hydroxylated monoclinic HfO2(001), with 7.6 bridging OH per nm², reaction O-H* + O-Ta(NMe2)4* → (O)2Ta(NMe2)3* + HNMe2 (later ligand exchange; following O-H* + Ta(NMe2)5 → O-Ta(NMe2)4* + HNMe2; the grafted Ta is bonded to two O and one OH of the surface), 1.06 nm² cell
functional: HSE06-D3(BJ)//r2SCAN+rVV10
remark: not checked against measurements; other bonds change too
energy of reaction including desorption of the gaseous product: -0.17 eV
gaseous product desorption energy: 0.85 eV

A-lanthana, Al–Al defect pair (Al_{La}–Al_{La}), charge +1, spin 1/2, about C1 symmetry, nucleus: O with 1 Al at 1.77 Å and 3 La at 2.53 to 2.66 Å, 3.04 Å from the atom with the most spin, mean of 2 alike
functional: PBEsol on HSE06 geometries
isotropic ¹⁷O hyperfine constant A_iso: -2.27 MHz
¹⁷O dipolar hyperfine coupling T (A∥ = a_iso + 2T): -8.11 MHz
nuclear quadrupole coupling constant of ¹⁷O: -0.99 MHz
atomic spin population (Voronoi partitioning): 0.052 electrons

Cl/Au(111) with 3.4 Cl atoms nm⁻² adsorbed on the originally clean surface, reaction HCl(g) → Cl(surface) + 1/2 H2(g), 0.87 nm² cell
functional: rev-vdW-DF2//r2SCAN+rVV10
remark: r2SCAN+rVV10 missed its lab check
ΔE_r averaged over coverage from 0 to this value: -0.17 eV

SiH4 adsorbed on (112)-oriented, Si-terminated tetragonal MoSi2 after prior adsorption of 6.5 Br atoms/nm², 1.24 nm² cell
functional: rev-vdW-DF2
remark: the surface itself rearranges; the layer has a lower arrangement that the search missed
sum of net atomic Bader charges over the adsorbate: -0.01 e
work function change upon adsorption, ΔΦ: 0.00 eV
ω_max of the adsorbate (harmonic): 2187 cm-1

palladium silicide (#189), Ti diffusion by exchange with a vacancy, on Pd's site, paired with a vacancy of Pd
functional: r²SCAN
remark: this method missed its lab check
diffusion activation energy at constant vacancy concentration: 1.26 eV

missing Si atom near the Al2O3/4H-SiC(0001) interface, 5.9 Å into the 4H-SiC from interface 1, the Si face, (0001), of 4H-SiC against Al2O3, at a site bonded to 4 C
functional: HSE
remark: one site in one model; this method missed its lab check
vertical -1 → -2 trap level referenced to the VBM of 4H-SiC: 2.75 eV
structural relaxation energy after vertical charging, q = -1 to q = -2: 0.35 eV
vertical -2 → -1 trap level referenced to the VBM of 4H-SiC: 2.04 eV
structural relaxation energy after vertical charging, q = -2 to q = -1: 0.37 eV
total mass-weighted displacement, -1/-2: 0.9 amu^½ Å

amorphous In-Ga-O with In:Ga = 1:5, Ga atom (neighbours O at 1.86, 1.89 and 1.92 Å; H at 1.56 Å; nearest metal In at 3.12 Å; 1.56 Å from the defect) at an O vacancy holding one H (charge +1; as H on metal; the missing O was bonded to 1 In and 2 Ga; nearest metals Ga at 1.8 Å, In at 2.3 Å, Ga at 3.0 Å, Ga at 3.6 Å and Ga at 3.7 Å)
functional: LAK ΔSCF on r2SCAN geometries
remark: not checked against measurements; a learned potential made the glass; includes a lasting rearrangement of the glass; without the cell's charged background, about 0.2 eV higher per unit of positive charge
Ga 2p BE shift vs. mean Ga BE of the defect-free film: 0.03 eV

Mg-for-Hf substitution at the (100)-plane 180° ferroelectric domain wall in o-phase (Pca2_1) HfO2, with the tetragonal pattern reversed and the polar layers in register, charge -2, defect at (0, 0, 0) of the non-polar parent's cell, one defect per 51 Å² of wall, wall moving with oxygen crossing the cation plane
functional: LDA on r2SCAN+rVV10 geometries
remark: not checked against measurements; uncorrected for its images' field, which can attract the wall
domain-wall step barrier through the defect, easier direction: 0.028 eV
ΔE‡ of the domain-wall step through the defect, harder direction: 0.534 eV
highest overall energy barrier for domain-wall motion past the defect in the easier direction: 0.474 eV
overall barrier to wall passage through the defect, higher-barrier direction: 0.534 eV

dissociation of adsorbed MoCl4 into adsorbed MoCl3 and adsorbed Cl on the Si-terminated (110) surface of Mo3Si precovered with 7.4 Cl per nm², 1.35 nm² cell
functional: optB88-vdW//rev-vdW-DF2
remark: the same calculation in rev-vdW-DF2 missed its lab check on clean surfaces' barriers; the layer rearranges into a higher form than its reference, and a lower one may exist; any barrier to entering the layer is left out
energy of the activated complex relative to the reactant in the gas phase: -0.18 eV

fluorine diffusion in the Rh lattice
functional: r2SCAN+rVV10
remark: the same calculation in r2SCAN missed its lab check
E_m of the substitutional F–Rh vacancy pair: 1.94 eV
migration energy of the F interstitial: 1.03 eV

uncovered Mo(110) substrate, one impact of a neutral 50 eV Ar atom, incident along the normal, aimed at a point 0.1 Å from the middle of the widest gap between the top atoms, on a line that passes 1.56 Å from Mo at the top and 1.72 Å from Mo at the top, slab at 0 K, depths below the host's highest atom, negative above it
functional: r2SCAN molecular dynamics
remark: one trajectory, not a mean
distance of the incident particle from the nearest target atom 209 fs into the simulation: 4.50 angstrom

gas-phase dissociative electron attachment e⁻ + Sb(SMe)3 → Sb(SMe)2 + SMe⁻
functional: PBE0-D3(BJ)//ωB97X-D3(BJ)
remark: not checked against measurements
minimum energy thermochemically required for the reaction at 0 K: 0.74 eV

gaseous n-C6H14, name: hexane
functional: binary-encounter-Bethe (BEB) theory on G0W0 levels//ωB97X-D3(BJ)
remark: not checked against measurements
k_iz (Maxwellian, T_e = 2 eV): 2.5e-16 m³/s
k_iz (Maxwellian, T_e = 3 eV): 2.6e-15 m³/s
k_iz (Maxwellian, T_e = 5 eV): 2e-14 m³/s
k_iz (Maxwellian, T_e = 10 eV): 1.2e-13 m³/s

zinc-blende GaAs (F-43m), As on Ga's site next to N on As's site, charge 0, C3v symmetry, atom: the defect's N, with 3 Ga as neighbours
functional: r²SCAN
Einstein frequency along the stiffest axis (all other atoms fixed): 597 cm-1
Einstein wavenumber along the intermediate principal axis (all other atoms fixed): 597 cm-1
lowest principal Einstein frequency of the atom with the rest of the lattice held fixed: 244 cm-1

initially clean β-Si3N4(10-10) with 13.6 H/nm² adsorbed, 1.32 nm² cell
functional: RPBE//r2SCAN+rVV10
remark: a rebuilt layer, which a real surface needn't reach
vacuum level shift relative to the unmodified surface, referenced to the electrostatic potential deep in the slab: -1.58 eV

tetragonal rutile stannic oxide, Nb–Zn defect pair (Nb_{Sn}–Zn_{Sn}), charge +1, spin 1, about C1 symmetry, nucleus: O with 2 Sn at 2.20 to 2.21 Å and 1 Zn at 2.22 Å, 2.88 Å from the atom with the most spin
functional: HSE
principal component of A(¹⁷O) with the smallest absolute value: 40.5 MHz
oxygen-17 hyperfine interaction tensor eigenvalue with the middle absolute value: 42.3 MHz
largest-magnitude principal value of the ¹⁷O hyperfine tensor: -159 MHz
core correction A_1c to the ¹⁷O Fermi-contact hyperfine coupling: 58.4 MHz